Computed values

PBE+D3 gives trigonal Te [P3121, No. 152] (+2% uniaxial strain along [11-20], other dimensions held) an energy relative to the unstrained structure of 1.857 meV per atom and an axial stress under uniaxial loading (tensile positive) of 0.838 GPa.

EAM (force field) predicts that orthorhombic TiWAl2 [Pmmm, No. 47] (+6.75% shear strain between [001] and [010]) has an energy relative to the unstrained structure of 8.463 meV per atom and a shearing stress (τ) of 2.296 GPa.

PW91 gives an atomically thin sheet of GeSSe (-2.4% uniaxial strain in its plane, at right angles to a shortest lattice vector) an energy relative to the unstrained structure of 3.889 meV per atom and a uniaxial stress as force per unit width (positive for tension) of -1.479 N/m.

PBEsol+D3(BJ) gives tetragonal LiInO2 (+3% biaxial strain in the (001) plane, other dimensions held) an energy relative to the unstrained structure of 18.70 meV per atom and an average in-plane normal stress (+ tensile, − compressive) of 8.376 GPa.

CHGNet 0.3.0 (machine-learned potential) predicts that rhombohedral LiLa2FeO6 [R-3, No. 148] (+2.4% biaxial strain in the (0001) plane) has an energy relative to the unstrained structure of 6.393 meV per atom and an average in-plane normal stress (+ tensile, − compressive) of 3.676 GPa.

SevenNet-l3i5+D3(BJ) (machine-learned potential) gives tetragonal PbCd4S4Se [I-4m2, No. 119] (+1.5% biaxial strain in the (100) plane) an energy relative to the unstrained structure of 2.391 meV per atom and an average in-plane normal stress (+ tensile, − compressive) of 0.932 GPa.

PET-OMat-S (machine-learned potential) gives monoclinic Ga2AlSb3 [C2/m, No. 12] (-1% biaxial strain in the (001) plane) an energy relative to the unstrained structure of 1.514 meV per atom and an average in-plane normal stress (+ tensile, − compressive) of -1.037 GPa.

GFN1-xTB (tight binding) gives fcc Ir (-0.75% biaxial strain in the (111) plane) an energy relative to the unstrained structure of 1.742 meV per atom and an average in-plane normal stress (+ tensile, − compressive) of -3.021 GPa.

PET-OMat-S (machine-learned potential) predicts that orthorhombic HfSnO4 [Cmmm, No. 65] (+4.5% shear strain between [010] and [001]) has an energy relative to the unstrained structure of 7.100 meV per atom and a shearing stress (τ) of 3.978 GPa.

PET-OMat-S (machine-learned potential) predicts that tetragonal Cu2InAlSe4 [I-4, No. 82] (+3% uniaxial strain along [100], other dimensions held) has an energy relative to the unstrained structure of 5.021 meV per atom and an axial stress under uniaxial loading (tensile positive) of 2.217 GPa.

PET-OMat-S (machine-learned potential) gives monoclinic AlGa2N3 [Cc, No. 9] (-0.5% uniaxial strain along [100]) an energy relative to the unstrained structure of 0.260 meV per atom and an axial stress under uniaxial loading (tensile positive) of -1.462 GPa.

WC gives h-ScN (-3% uniaxial strain along [0001]) (remark: doubtful: it includes the strain energy of another functional's geometry) an energy relative to the unstrained structure of 14.67 meV per atom.

MACE-MPA-0 (machine-learned potential) predicts that monoclinic In2AlAs3 [Pm, No. 6] (+1.2% uniaxial strain along [100]) has an energy relative to the unstrained structure of 0.807 meV per atom and an axial stress under uniaxial loading (tensile positive) of 0.788 GPa.

PET-MAD-S 1.6 (machine-learned potential) predicts that rhombohedral Zr2TaNb2N5 [R3m, No. 160] (-1.5% biaxial strain in the (0001) plane) has an energy relative to the unstrained structure of 4.794 meV per atom and an average in-plane normal stress (+ tensile, − compressive) of -4.325 GPa.

EAM (force field) predicts that cubic Au2Pb [Fd-3m, No. 227] (-1.6% biaxial strain in the (001) plane) has an energy relative to the unstrained structure of 3.235 meV per atom and an average in-plane normal stress (+ tensile, − compressive) of -1.563 GPa.

MEAM (force field) gives orthorhombic MnFe2Ni9 [Cmmm, No. 65] (+1.6% biaxial strain in the (001) plane, other dimensions held) an energy relative to the unstrained structure of 6.907 meV per atom and an average in-plane normal stress (+ tensile, − compressive) of 5.907 GPa.

DFT (PBE) predicts that FeSbAs [Pmn21] (+0.5% biaxial strain in the (001) plane) has an energy relative to the unstrained structure of 0.748 meV per atom and an average in-plane normal stress (+ tensile, − compressive) of 1.402 GPa.

SevenNet-l3i5 (machine-learned potential) gives hexagonal Ta2Nb3N5 [P-6m2, No. 187] (+1.2% biaxial strain in the (0001) plane) an energy relative to the unstrained structure of 7.148 meV per atom and an average in-plane normal stress (+ tensile, − compressive) of 8.427 GPa.

r2SCAN meta-GGA predicts that monoclinic GeSi3 [P2/m, No. 10] (+2.4% biaxial strain in the (001) plane, other dimensions held) has an energy relative to the unstrained structure of 16.19 meV per atom and an average in-plane normal stress (+ tensile, − compressive) of 5.044 GPa.

GFN1-xTB (tight binding) gives monoclinic Si4CGe3 [Pm, No. 6] (+3.6% uniaxial strain along [001], other dimensions held) an energy relative to the unstrained structure of 13.73 meV per atom and an axial stress under uniaxial loading (tensile positive) of 5.811 GPa.

PET-OMAD-S (machine-learned potential) gives trigonal ZrNb2MoN4 [P-3m1, No. 164] (+1% biaxial strain in the (11-20) plane) an energy relative to the unstrained structure of 4.162 meV per atom and an average in-plane normal stress (+ tensile, − compressive) of 5.972 GPa.

DFT (PBEsol) predicts that NiAs-type SnCu [P63/mmc, No. 194] (+2.25% uniaxial strain along [0001], other dimensions held) (remark: doubtful) has an energy relative to the unstrained structure of 5.567 meV per atom.

GFN1-xTB (tight binding) predicts that rhombohedral Ti2C [R-3m, No. 166] (-1% biaxial strain in the (10-10) plane) has an energy relative to the unstrained structure of 2.573 meV per atom and an average in-plane normal stress (+ tensile, − compressive) of -3.665 GPa.

PET-OMAD-S (machine-learned potential) predicts that orthorhombic HfZr2N3 [Cmcm, No. 63] (-3% biaxial strain in the (001) plane) has an energy relative to the unstrained structure of 45.20 meV per atom and an average in-plane normal stress (+ tensile, − compressive) of -22.19 GPa.

SevenNet-0 (machine-learned potential) predicts that alpha-Ga (-1.2% biaxial strain in the (001) plane) (remark: doubtful: it relaxed to a cell whose proportions differ from the given one's by over 8%) has an energy relative to the unstrained structure of 0.670 meV per atom and an average in-plane normal stress (+ tensile, − compressive) of -0.459 GPa.

DFT (PBE) predicts that orthorhombic Cu6SnGe [Pmm2, No. 25] (+3% uniaxial strain along [001]) (remark: doubtful) has an energy relative to the unstrained structure of 2.594 meV per atom.

DFT (PBE) predicts that SiGe [P-3m1] (+1.5% biaxial strain in the (0001) plane) has an energy relative to the unstrained structure of 5.717 meV per atom and an average in-plane normal stress (+ tensile, − compressive) of 2.616 GPa.

MACE-MPA-0 (machine-learned potential) predicts that an atomically thin sheet of W2Se3Te (+0.8% biaxial strain in its plane) has an energy relative to the unstrained structure of 1.856 meV per atom and a mean in-plane 2D stress (positive = tensile) of 1.107 N/m.

MACE-MPA-0 (machine-learned potential) predicts that monoclinic Ni4SiGe3 [Pm, No. 6] (-2.4% biaxial strain in the (100) plane, other dimensions held) has an energy relative to the unstrained structure of 14.69 meV per atom and an average in-plane normal stress (+ tensile, − compressive) of -7.875 GPa.

rigid-ion Morse (force field) predicts that Mg3ZnO4 [Pm-3m] (+2.4% uniaxial strain along [111]) has an energy relative to the unstrained structure of 4.597 meV per atom and an axial stress under uniaxial loading (tensile positive) of 6.598 GPa.

DFT-LDA gives Se [P3121] (+3% biaxial strain in the (0001) plane) an energy relative to the unstrained structure of 3.839 meV per atom and an average in-plane normal stress (+ tensile, − compressive) of 1.133 GPa.

SevenNet-0 (machine-learned potential) predicts that monoclinic Co10Pd5Ni [Pm, No. 6] (+2% uniaxial strain along [001], other dimensions held) has an energy relative to the unstrained structure of 4.043 meV per atom and an axial stress under uniaxial loading (tensile positive) of 5.043 GPa.